We ran r2SCAN on magnesium orthogermanate (Mg2GeO4) (Fd-3m, #227) and found that its bulk modulus is 177 GPa. In the lab, it shows a bulk modulus of 179 GPa (spinel, single crystal, 298 K, adiabatic).

We ran r2SCAN on Hf3AuC2 (P63/mmc) and found that its bulk modulus is 183 GPa.

We ran r2SCAN on the (11-21) facet of GdPdPb (P-62m, #189) and found that its surface energy per unit area is 0.9 J m⁻².

We ran r2SCAN on tricadmium silicate (Cd3SiO5) (P4/nmm, #129) and found that its E_form is -1.9 eV/atom.